compound & symmetry & case & functional & remark & result \\
\hline
4H-silicon carbide & - & nearest-neighbor S_C–V_C pair, hk configuration on C sites, total magnetic moment 1 μ_B for q = +3 and 0 μ_B for q = +2 & r²SCAN & the pair isn't bound at some charges; from an extrapolated curve; such barriers missed their lab check, and real ones can be far lower & classical e⁻ capture barrier (CCD curve crossing, q_initial = +3) 2.39 eV \\
HfO2 & Pca21 & Mg on Hf's site, net spin 0 μB at charge 0 and 1 μB at charge -1 & DD-r2SCAN & one charge is never the lowest (negative U); the carrier changes its orbital on the way; one vibration describes it poorly; such barriers missed their lab check, and real ones can be far lower & classical thermal barrier for hole capture from the 1D configuration-coordinate model, starting charge state -1 0.45 eV \\
rutile TiO2 & P42/mnm & Hg on Ti's site, net spin 0 μB at charge 0 and 1 μB at charge -1, in a metastable form at charge 0 & HSE06 & one charge is never the lowest (negative U); depends on the cell's size; the host also self-traps holes; such barriers missed their lab check, and real ones can be far lower & classical thermal barrier for hole capture from the 1D configuration-coordinate model, starting charge state -1 0.00 eV; non-radiative hole-capture barrier by Marcus theory, starting from charge state -1 0.01 eV \\
HfZrO4 & Pc & Ta on Hf's site next to interstitial H, net spin 1 μB at charge +1 and 0 μB at charge 0, in a metastable form at charge +1 & HSE06 & one charge is never the lowest (negative U); a lower electronic state was found; one vibration describes it poorly; the host also self-traps holes; such barriers missed their lab check, and real ones can be far lower & classical thermal barrier for hole capture from the 1D configuration-coordinate model, starting charge state 0 0.14 eV; non-radiative hole-capture barrier by Marcus theory, starting from charge state 0 0.01 eV \\